First-principles data

According to rev-vdW-DF2, substitutional Cr on the Mo site with an adjacent H adatom in freestanding single-layer 2H-MoSe2 (remark: the same atoms are lower as another defect; its spin or shape changed in this method; not checked against measurements) has a binding energy E_b for neutral defects (energy cost of separating the pair) of 0.52 eV.

According to transition-state theory on rev-vdW-DF2//r2SCAN+rVV10, the reaction PH2* + H* → PH* + H2(g) (elimination from an adsorbed fragment; the group's H leaves with the other site's H) at a threefold atom at the trench's edge and the dimer atom that it bears (Ga-PH2 and As-H) on otherwise bare β2(2×4)-reconstructed GaAs(001) surface (surface cell area 2.55 nm²) (remark: not checked against measurements) has a log10(k/s⁻¹) at 400 °C of -0.7, a log10(k/s⁻¹) at 550 °C of 1.7 and a log10(k/s⁻¹) at 700 °C of 3.5.

At the rev-vdW-DF2 level, CH3N(CH3)CH2CH2NCH2/NiAl(100) (Al-terminated) shows a change in zero-point vibrational energy (ZPVE) upon adsorption of 0.06 eV, a net Bader charge of the adsorbate of -1.76 e, a ΔWF on adsorption, 1.0 nm² per adsorbate of -1.30 eV and a harmonic ν_max of the adsorbate of 3007 cm⁻¹.

At the RPBE ΔSCF on r2SCAN+rVV10 geometries level, a surface Ti atom (bonded to 5 N, and to C of the adsorbate; 0.1 Å above the adsorbate-free surface's top heavy atom) beside the adsorbed product of the step GaMe3 → GaMe2* + Me* on bare TiN(100) (coverage 0.86 per nm²) (remark: its lab check passed, but had no case like this; the program warned about the relaxation's electronic state; the product may have lower forms) shows a Ti 2p3/2 binding energy shift relative to the substrate peak of 0.30 eV.

At the G0W0@ωB97X-D3(BJ)//ωB97X-D3(BJ) level, gaseous AuMe(PH3) (name: methyl(phosphine)gold) (remark: not checked against measurements) shows a negative of the energy of occupied level 1 relative to vacuum, counted from the highest, degenerate levels grouped of 8.7 eV, a negative of the energy of occupied level 2 relative to vacuum, counted from the highest, degenerate levels grouped of 10.2 eV, a negative of the energy of occupied level 3 relative to vacuum, counted from the highest, degenerate levels grouped of 10.5 eV, a negative of the energy of occupied level 4 relative to vacuum, counted from the highest, degenerate levels grouped of 10.5 eV, a negative of the energy of occupied level 5 relative to vacuum, counted from the highest, degenerate levels grouped of 13.1 eV and a negative of the energy of occupied level 6 relative to vacuum, counted from the highest, degenerate levels grouped of 14.1 eV.

At the HSE06 + one-dimensional multiphonon theory level, the C interstitial in monoclinic O2Zr (N↑ − N↓ equivalent to 0 μB at q = 0 and 1 μB at q = -1, higher-lying local minimum at q = 0) (remark: one charge is never the lowest (negative U); from an extrapolated curve; such values missed their lab check badly, and real capture can be far faster) shows a σ_n (direct multiphonon, 300 K, q = 0) of 1.2e-14 cm², a σ_n (direct multiphonon, 150 K, q = 0) of 1.7e-14 cm², a σ_n (direct multiphonon, 450 K, q = 0) of 8.7e-15 cm², an electron capture coefficient C_n at 300 K by direct multiphonon capture, initial charge state 0 of 7.7e-08 cm³/s and an E_σ for electron capture near 300 K, initial charge state q = 0 of -0.02 eV.

At the HSE level, the H interstitial neighboring an O vacancy defect in low quartz (O2Si) (N↑ − N↓ equivalent to 0 μB at q = +3 and 1 μB at q = +2) (remark: one charge is never the lowest (negative U); the pair isn't bound at some charges; an unsure charge correction) shows a charge-state transition level (3+/2+) referenced to the VBM of 3.20 eV and a charge-state transition level (3+/2+) under the CBM of 4.62 eV.

According to r2SCAN on HSE06 geometries, N replacing O neighboring N replacing O in rock-salt MgO (charge +1, spin 1/2, about D2h symmetry, nucleus: O with 6 Mg at 1.95 to 2.14 Å, 3.16 Å from the atom with the most spin, mean of 4 alike) (remark: this charge is never the stable one) has a ¹⁷O quadrupolar coupling constant C_Q of 0.60 MHz and a site spin magnetisation (Voronoi-cell integration) of -0.001 electrons.